Calculated properties

r2SCAN predicts that La$_2$MnPd$_3$As$_4$ in P$\bar{4}$m2, no. 115 has a magnitude of the Mn quadrupole coupling constant of 2.37 MHz and a highest pure quadrupole resonance frequency of manganese of 0.712 MHz.
r2SCAN predicts that Cu$_2$TiSn in Pmmn, no. 59 has a magnitude of the Ti quadrupole coupling constant of 6.56 MHz, a highest pure quadrupole resonance frequency of titanium of 1.40 MHz, an electric field gradient (EFG) V$_{zz}$ at tin nuclei of 11.6 ×10²¹ V/m² and an EFG asymmetry parameter η at the Sn site of 0.69.
r2SCAN gives LiAlP$_4$O$_{12}$ in Pbcn, no. 60 a magnitude of the Al quadrupole coupling constant of 2.07 MHz and a highest pure quadrupole resonance frequency of aluminum of 0.598 MHz.
r2SCAN+rVV10 predicts that K$_2$CuSbCl$_6$ in P1, no. 1 has a magnitude of the Sb quadrupole coupling constant of 78.1 MHz and a highest pure quadrupole resonance frequency of antimony of 22.5 MHz.
r2SCAN+rVV10 gives C$_{22}$H$_{14}$Br$_2$F$_4$N$_6$O$_2$Zn in C2, no. 5 a magnitude of the O quadrupole coupling constant of 9.56 MHz, a highest pure quadrupole resonance frequency of oxygen of 2.86 MHz, an electric field gradient (EFG) V$_{zz}$ at bromine nuclei of 24.2 ×10²¹ V/m², an EFG asymmetry parameter η at the Br site of 0.06, a magnitude of the Br quadrupole coupling constant of 181 MHz and a highest pure quadrupole resonance frequency of bromine of 90.5 MHz.
r2SCAN gives Rb$_2$BaOsO$_4$ in I$\bar{4}$, no. 82 a magnitude of the O quadrupole coupling constant of 0.908 MHz and a highest pure quadrupole resonance frequency of oxygen of 0.269 MHz.
r2SCAN predicts that HfTi$_3$Al$_2$ in P$\bar{3}$m1, no. 164 has a magnitude of the Al quadrupole coupling constant of 3.54 MHz and a highest pure quadrupole resonance frequency of aluminum of 1.06 MHz.
r2SCAN predicts that ZrTi$_2$ZnC in P4/mmm, no. 123 has a magnitude of the Ti quadrupole coupling constant of 79.6 MHz, a highest pure quadrupole resonance frequency of titanium of 17.0 MHz, an electric field gradient (EFG) V$_{zz}$ at zinc nuclei of 1.48 ×10²¹ V/m², an EFG asymmetry parameter η at the Zn site of 0.01, a magnitude of the Zn quadrupole coupling constant of 4.36 MHz and a highest pure quadrupole resonance frequency of zinc of 1.31 MHz.
r2SCAN+rVV10 gives RbEuAsS$_3$ in P2$_1$/c, no. 14 a magnitude of the Eu quadrupole coupling constant of 188 MHz, a highest pure quadrupole resonance frequency of europium of 52.2 MHz, an electric field gradient (EFG) V$_{zz}$ at arsenic nuclei of -18.7 ×10²¹ V/m², an EFG asymmetry parameter η at the As site of 0.26, a magnitude of the As quadrupole coupling constant of 141 MHz and a highest pure quadrupole resonance frequency of arsenic of 71.2 MHz.
r2SCAN+U gives NaV(AsO$_4$)(CO$_3$) in P2$_1$, no. 4 a magnitude of the As quadrupole coupling constant of 50.4 MHz and a highest pure quadrupole resonance frequency of arsenic of 25.2 MHz.
r2SCAN predicts that Ta$_{14}$NbMo in Cmmm, no. 65 has a magnitude of the Mo quadrupole coupling constant of 0.618 MHz and a highest pure quadrupole resonance frequency of molybdenum of 0.169 MHz.
r2SCAN+rVV10 gives Rb2Na3CuAs2 in P63/mmc a magnitude of the Cu quadrupole coupling constant of 46.4 MHz, a highest pure quadrupole resonance frequency of copper of 23.2 MHz, an electric field gradient (EFG) V$_{zz}$ at arsenic nuclei of -1.51 ×10²¹ V/m², an EFG asymmetry parameter η at the As site of 0.00, a magnitude of the As quadrupole coupling constant of 11.4 MHz and a highest pure quadrupole resonance frequency of arsenic of 5.68 MHz.
r2SCAN gives MgRu$_2$Si in Cmcm, no. 63 a magnitude of the Ru quadrupole coupling constant of 13.3 MHz, a highest pure quadrupole resonance frequency of ruthenium of 3.94 MHz, an electric field gradient (EFG) V$_{zz}$ at silicon nuclei of -3.33 ×10²¹ V/m² and an EFG asymmetry parameter η at the Si site of 0.94.
r2SCAN predicts that La$_2$MgNi$_2$ in Cmmm, no. 65 has a magnitude of the Mg quadrupole coupling constant of 4.55 MHz, a highest pure quadrupole resonance frequency of magnesium of 1.34 MHz, an electric field gradient (EFG) V$_{zz}$ at nickel nuclei of 4.88 ×10²¹ V/m², an EFG asymmetry parameter η at the Ni site of 0.36, a magnitude of the Ni quadrupole coupling constant of 19.1 MHz and a highest pure quadrupole resonance frequency of nickel of 9.75 MHz.
r2SCAN+rVV10 gives cesium rubidium thorium chloride (CsRbThCl₆) in P3̄1c a magnitude of the Rb quadrupole coupling constant of 6.93 MHz, a highest pure quadrupole resonance frequency of rubidium of 3.47 MHz, an electric field gradient (EFG) V$_{zz}$ at thorium nuclei of 7.44 ×10²¹ V/m², an EFG asymmetry parameter η at the Th site of 0.00, a magnitude of the Th quadrupole coupling constant of 559 MHz and a highest pure quadrupole resonance frequency of thorium of 168 MHz.
r2SCAN gives CaRuF$_6$ in P312, no. 149 a magnitude of the Ru quadrupole coupling constant of 275 MHz, a highest pure quadrupole resonance frequency of ruthenium of 82.6 MHz, an electric field gradient (EFG) V$_{zz}$ at fluorine nuclei of 14.1 ×10²¹ V/m² and an EFG asymmetry parameter η at the F site of 0.28.